cubic Pt3Cd in Pm-3m by MS-B86bl -> volume 15.8 Å³/atom
orthorhombic Hf4AuZn in Cmmm by DFT-PBEsol -> volume 19.5 Å³/atom